DFT results

According to PET-OMAD-S (machine-learned potential), SiC (space group P63/mmc) has an energy relative to the P3m1 phase of 724.5 meV per atom.
According to SCAN, zinc-blende SiGe (space group F-43m, #216) (remark: doubtful: it includes the strain energy of another functional's geometry) has an energy relative to the P3m1 phase of -7.39 meV per atom.
According to PET-OMAD-S (machine-learned potential), Zn2SSe (space group P-4m2, #115) has an energy relative to the P3m1 phase of -3.49 meV per atom.